Computed values

Task: estimate the DFT (r2SCAN) result for a (111) slab of Co7Fe9 (Pm-3m) (terminated by Fe (out of 4 Fe) over FeCo3 and, on the other side, terminated by 3 Fe (out of 4 Fe) over 4 Co).
Answer: mean specific surface energy 3.08 J/m² and directionally averaged mean tensile surface stress f 2.0 N/m

Task: estimate the hybrid DFT (HSE06) result for a (100) slab of Ti2CaF10 (C2) (terminated by 2 F over CaTi2F6, from the bulk band edges).
Answer: IP 11.57 eV

Task: estimate the r2SCAN+rVV10 result for a (100) slab of La4N2Se3 (C2/c) (terminated by half a plane of Se over Se and La).
Answer: calculated surface band gap 1.57 eV

Q: What does DFT (r2SCAN) give for a (0001) slab of Nb10Si7 (P-31m) (terminated by half a plane of Nb2Si over 3 Si)?
A: The scalar surface stress ½ Tr f (positive if tensile) is 3.1 N/m.